DFT results

Task: estimate the HSEsol result for SnS2 (R-3m).
Answer: calculated largest spacing between adjacent energy levels near the Fermi level 2.164 eV and calculated occupied-unoccupied gap 2.164 eV
As measured, SnS2 (hexagonal, P-3m1) has a band gap of 2.3 eV.

Task: estimate the GGA-PBEsol result for a Pb-on-In substitution (PbIn) in In2GaAl4P7 (Imm2) (substituted fraction x = 1/4).
Answer: calculated occupied-unoccupied gap 0.000 eV

Task: estimate the HSE result for a neutral vacancy on the Zn sublattice (v_Zn) in V2Co2Zn (P4/mbm) (30-atom simulation cell).
Answer: density of states within about 0.4 eV of the Fermi energy 0.450 states/eV per atom

Task: estimate the HLE17 result for a Co-on-Hf substitution (CoHf) in cotunnite HfO2 (Pnma) (x_Co = 12.5%).
Answer: total spin magnetic moment of the cell 4.989 μ_B and highest spin magnetic moment among all atomic sites 2.924 μ_B

Q: What does r²SCAN give for a Si-on-P substitution (SiP) (next to 1 Al and 3 Ga) in Ga6AlP2As5 (Cm) (substituted fraction x = 1/6)?
A: The substitution energy E_sub is 2.0 eV.

Task: estimate the HSEsol result for ZrFe2Al (Immm) (remark: doubtful: the cells may be in different spin or electronic states, so their differences needn't come from the stated change).
Answer: average volume per atom 15 Å3/atom

Q: What does HSE12 give for Zr3SnO8 (I-42m) (remark: doubtful: it includes the strain energy of another functional's geometry)?
A: The energy of mixing ΔE_mix (reference states: ZrO2 and SnO2, both in space group P42/nmc) is -12.32 meV/atom.

Task: estimate the r²SCAN result for Co6Ga5Ge (Cmmm).
Answer: lattice parameter a 4.037 angstrom, lattice parameter b 12.13 angstrom and length of lattice vector c 5.711 angstrom